Crystal & Case & Theory & Remark & Result \\
\hline
gaseous FeI2 & name: iron diiodide & ωB97M-V//ωB97X-D3(BJ) & not checked against measurements; unsure, as CCSD(T) disagrees & vertical ionization energy 9.60 eV \\
gaseous SiOCl & name: chlorooxosilicon & B2GP-PLYP-D3(BJ)//ωB97X-D3(BJ) & not checked against measurements & vertical ionization energy 10.14 eV; vertical electron affinity 2.53 eV; adiabatic electron affinity 3.08 eV; anion vertical detachment energy 3.68 eV \\
gaseous AlH(NEtMe2) & name: (ethyldimethylamine)hydridoaluminium & CCSD(T)//ωB97X-D3(BJ) & not checked against measurements & vertical ionization energy 6.54 eV; adiabatic ionization energy 6.15 eV \\
gaseous Co(CO)2(NO) & name: dicarbonyl(nitrosyl)cobalt & r²SCAN-D4//ωB97X-D3(BJ) & not a one-electron transition, so may not be a spectrum's first strong band & vertical ionization energy 8.28 eV \\
gaseous CoH(chd) & name: (1,3-cyclohexadiene)hydridocobalt & B2GP-PLYP-D3(BJ)//ωB97X-D3(BJ) & not checked against measurements; spin-contaminated & vertical ionization energy 7.35 eV; adiabatic ionization energy (the cation is rearranged) 6.37 eV \\
gaseous c-C4F8O & name: octafluorotetrahydrofuran & r²SCAN-D4//ωB97X-D3(BJ) & this method's mean absolute error is over its lab check's limit & vertical ionization energy 11.84 eV \\
gaseous MoCpH2 & name: (cyclopentadienyl)dihydridomolybdenum & r²SCAN-D4//ωB97X-D3(BJ) & not checked against measurements & vertical ionization energy 7.76 eV; adiabatic ionization energy (the cation is rearranged) 6.75 eV; vertical electron affinity 0.83 eV; adiabatic electron affinity 1.13 eV; anion vertical detachment energy 1.29 eV \\
gaseous GaMe2(NEt2) & name: (diethylamido)dimethylgallium & B2GP-PLYP-D3(BJ)//ωB97X-D3(BJ) & - & vertical ionization energy 7.73 eV \\
gaseous ZrCl3(OCH2CF3) & name: trichloro(2,2,2-trifluoroethoxo)zirconium & r²SCAN-D4//ωB97X-D3(BJ) & not checked against measurements & vertical ionization energy 10.74 eV; adiabatic ionization energy (the cation is rearranged) 10.33 eV; vertical electron affinity 0.43 eV; adiabatic electron affinity 1.26 eV; anion vertical detachment energy 2.19 eV \\
gaseous RhBr2 & name: rhodium dibromide & PBE0-D3(BJ)//ωB97X-D3(BJ) & not checked against measurements & vertical ionization energy 9.52 eV; vertical electron affinity 3.21 eV; adiabatic electron affinity 3.30 eV; anion vertical detachment energy 3.40 eV \\
gaseous Mg(allyl)2 & name: bis(allyl)magnesium & CCSD(T)//ωB97X-D3(BJ) & not checked against measurements & vertical ionization energy 7.71 eV; adiabatic ionization energy 7.25 eV; adiabatic electron affinity (the anion is rearranged) 0.36 eV; anion vertical detachment energy (the anion is rearranged) 1.10 eV \\
gaseous Rh(O2CH)3 & name: tris(formato)rhodium & r²SCAN-D4//ωB97X-D3(BJ) & not checked against measurements & vertical ionization energy 9.16 eV; adiabatic ionization energy 9.08 eV; vertical electron affinity 0.63 eV; adiabatic electron affinity 2.20 eV; anion vertical detachment energy 3.66 eV \\